DFT results

crystal  system  theory  remark  result
OH-terminated α-cristobalite SiO2(101) with 4.9 single Si-OH groups per nm²  band of the Zr-N stretch of N bonded to two C and Zr (mixed with the rock of CH3 bonded to N; one mode per cell) at the reacting site after the step Hf-O-H* + Zr(NMe2)4 → Hf-O-Zr(NMe2)3* + HNMe2 (earlier: HfCl4 binds at O-H and loses Cl as HCl, then H2O replaces the grafted group's Cl with OH, releasing HCl (three times)), 1.6 nm² cell  r2SCAN+rVV10  such values missed their lab check in r2SCAN+rVV10; the product may have lower forms  harmonic wavenumber 524 cm-1; harmonic wavenumber with D in place of H 467 cm-1
unmodified aluminum (111)  ordered monolayer of the phosphonic acid C6H7O3P (R-PO(OH)2 → RPO3H* + ½ H2, R = phenyl), 3.63 molecules per nm², 1 per cell  rev-vdW-DF2  -  mean number of bonds to the surface 2 per molecule; mean bond length from the molecule's O to the surface's Al 1.94 Å
the reaction cyclo[C(CH3)CH2CH2CH2CH]* → cyclo[C(CH3)CH2CH2CHCH]* + H* on Si-terminated ZrSi2(021) (axes c < a < b)  -  harmonic transition-state theory on r2SCAN+rVV10//rev-vdW-DF2  the same calculation in rev-vdW-DF2 missed its lab check on barriers  log10 of the forward rate constant in s⁻¹ (200 °C) 3.0; log10 of the forward rate constant in s⁻¹ (300 °C) 4.8; log10 of the forward rate constant in s⁻¹ (400 °C) 6.0; log10 of the backward rate constant in s⁻¹ (300 °C, per site at unit coverages) 1.6; log10 of the reaction probability per collision from the gas (300 °C) -2.8
SiH3CH3* → SiH2CH3* + H* on a NiSi(111) slab (Ni/Si-terminated) with a preadsorbed Cp coverage of 1.9 nm⁻²  1.54 nm² cell  r2SCAN+rVV10//rev-vdW-DF2  the same calculation in rev-vdW-DF2 missed its lab check on clean surfaces' barriers; the clean surface's cell may differ in width  energy of the transition state less that on the clean surface, both relative to the gas 0.06 eV
outward H diffusion at Mo(110)  the most weakly bound atom of an adsorbed layer of 10.7 H atoms/nm² (6 per cell), with the others left on the surface, from its most stable site 2.15 to 4.3 Å deep to that up to 2.15 Å deep  RPBE on rescaled rev-vdW-DF2 geometries  not checked against measurements; not the effective barrier, as the route passes a lower minimum that would trap the atom  energy of the saddle point relative to the starting site (without zero-point energy) 0.32 eV
aluminum nitride (AlN)  sodium replacing aluminum (NaAl), charge +1, spin 3/2, about C3v symmetry, nucleus: N with 4 Al at 1.88 to 1.90 Å, 5.12 Å from the atom with the most spin, mean of 3 alike  r2SCAN on HSE06 geometries  in a test radical the isotropic part was over 25% off the all-electron value  isotropic ¹⁴N hyperfine coupling a 0.57 MHz; axial ¹⁴N hyperfine coupling b (A∥ = a + 2b) 0.51 MHz
amorphous In-Ga-Zn-O (In:Ga:Zn = 1:1:4)  O atom (bonded to 1 Ga and 2 Zn at 1.85 to 1.92 Å), defect-free, quenched sample 5  r2SCAN  such values missed their lab check; a learned potential made the glass  quadrupole coupling C_Q of ¹⁷O 5.94 MHz; field-gradient asymmetry η 0.39
interstitial Cu in amorphous TaC  relaxed from the largest voids, mean over sites  r2SCAN  not checked against measurements; a learned potential made the glass; an estimate, as the glass settled further at some sites; the glass settled further at some sites  solution energy (against bulk Cu) 0.00 eV